Computed values

At the GGA-PBEsol level, TiRuCN (No. 8) shows a volume of 9.7 Å³ per atom.
At the r²SCAN level, ReMoO$_{6}$ (No. 65) shows a volume of 14.7 Å³ per atom.